Within rev-vdW-DF2, the reaction MoO2Cl2* + Al* → MoO2Cl* + AlCl* on Mo(110) precovered with 14.3 Al per nm² (slab area 1.12 × 10⁻¹⁴ cm² per cell) (remark: this method missed its lab check on clean surfaces' barriers; it may split as it lands; the barrier may be too low, as DFT didn't follow the whole path) is found to have an activation energy E_a (reference: reactants adsorbed separately) of 0.52 eV.

Within r²SCAN+rVV10//rev-vdW-DF2, the reaction Rh(C2H4)2(Cp)* + O* → Rh(C2H4)2* + cyclo[CH(O)CHCHCHCH]* on Rh(100) (remark: the same calculation in rev-vdW-DF2 missed its lab check; an adsorbate's ring lies on the surface, and has nearly left its metal; the saddle is only one stage's, and another may be higher; DFT didn't follow the whole path) is found to have an activation energy E_a (reference: reactants adsorbed separately) of 1.43 eV.